Simulation summary

Formula; Symmetry; System; Theory; Remark; Result
gaseous InH2F; -; name: fluorodihydridoindium; ωB97M-V//ωB97X-D3(BJ); -; "cation relaxation energy (E_rearranged − E_neutral geometry) -3.22 eV; energy of the optimised anion relative to the vertically formed anion -0.56 eV"
fragmentation of gaseous BH2(NH2) into BH2 and NH2⁻ upon electron capture; -; -; PBE0-D3(BJ)//ωB97X-D3(BJ); not checked against measurements; thermochemical threshold at 0 K 5.41 eV
aqueous oxidation of the Si-Si bond of Si(GeH3)(SiH3)(OH)-SiH3 (a cluster model of SiGe) by HO2⁻; -; multistep oxidation in 1 M etchant with 3 extra explicit solvent waters; r2SCAN-D4/SMD//B3LYP-D4; "this method missed its lab check; the change with temperature is unreliable"; log10 of the Eyring rate constant per bond (s⁻¹) at 80 °C and 1 M etchant 7.1
the reaction cyclo[C(CH2)CHCHCHCH]* → cyclo[C(CH)CHCHCHCH]* + H* on Rh(211); -; -; rev-vdW-DF2; not checked against measurements; ΔE_rxn (species adsorbed separately) 0.32 eV
bare, unpassivated (110) NiAl; -; "surface Al atom (bonded to 6 Ni and 3 Al, and to Cl of the adsorbate; 0.1 Å above the adsorbate-free surface's top heavy atom; one of 4 alike) beside intact adsorbed HfCl4, adsorbate coverage of 1.08 per nm²"; r2SCAN ΔSCF on r2SCAN+rVV10 geometries; "its lab check passed, but had no case like this; its calibration, in a metal, may not carry over"; Al 2p3/2 binding energy (referenced to the Fermi level, calibrated to one measured line) 72.76 eV
ZnInGaO4; R3m; N on O's site, ordered model, (3 Ga + 1 Zn)-coordinated O site, charge -1; DFT (PBEsol); its small supercell probably lowers the symmetry; "distance between N and its 3 nearest Ga neighbours 1.88 Å; spring constant along the N–Ga axis for each of the 3 nearest Ga atoms 12.0 eV/Å²; shortest N–Zn interatomic distance 2.24 Å; spring constant for stretching between nitrogen and the closest zinc atom 0.4 eV/Å²"
interstitial O in amorphous Ga-Zn oxide (Ga:Zn = 1:1); -; at a site where it rests at charge 0 as a peroxide ion, with O bonded to Zn at 2.02 Å, Ga at 2.04 Å, Zn at 2.25 Å, and O bonded to Zn at 1.99 Å, Zn at 2.02 Å, Fermi level at the conduction band minimum, against ½O2; HSE06 hybrid DFT; "a learned potential made the glass; not checked against measurements, and a related check on crystals missed; a single hole may be bound too weakly; one site in one model"; formation energy of the defect in the -1 charge state -0.10 eV
BPSG with an atomic ratio B:P:Si = 3:2:14 (modeled as Si28B6P4O75); -; reaction P-O + H2 → P-H + H-O of one molecule with one P-O bond, single site picked for low TS energy, d(P–O) = 1.58 Å, attacked P coordination 4 O, leaving O coordination 1 P + 1 Si, ∠P–O–Si = 122°; r2SCAN+rVV10; "the glass is a bond-switching model; the highest of 3 saddles; the H passes by way of another atom; a higher saddle may lie on the way"; ZPE of the transition state minus that of the free gas and the empty glass 0.17 eV
bilayer of α-In2Se3 (fourfold side down) in AbBcA BcCaB stacking; -; anion positions in capital letters, lowest atomic plane first; rev-vdW-DF2; "not checked against measurements; rough, as the gap is nearly or fully closed; a layer's own planes slip at some shifts, so it may keep its form only by symmetry; sensitive to the choice of valence shells"; van der Waals gap (distance between facing atomic planes) 2.913 Å
a regular O atom near the interface of amorphous Al2O3 on amorphous InGa3Zn2O8; -; 6.5 Å into the amorphous InGa3Zn2O8 from interface 2, total charge +1, reaction: O-H → H on another O, sought towards the channel's middle; HSE06 hybrid DFT; "one path at one site in one model; not checked against measurements"; barrier height for the reverse reaction 0.40 eV
the aqueous half-reaction [Cu(CH3S)(H2O)4]⁺ + e⁻ ⇌ [Cu(CH3S)(H2O)2] + 2 H2O; -; ligand, in any protonation state: methanethiolate; PBE0-D3(BJ)/SMD//B3LYP-D4 with no outer waters and a literature proton hydration energy; "the same calculation in ωB97M-V/SMD missed its lab check; the method's mean absolute error on like measurements is 0.38 V"; standard electrode potential vs SHE 0.51 V
uncovered (0001) face of ruthenium; -; O atom (bonded to H and C, and to Ru of the surface) of intact adsorbed BuOH, adsorbate coverage of 0.99 per nm²; RPBE ΔSCF on r2SCAN+rVV10 geometries; its lab check passed, but had no case like this; O 1s binding energy (referenced to the Fermi level, calibrated to one measured line) 532.91 eV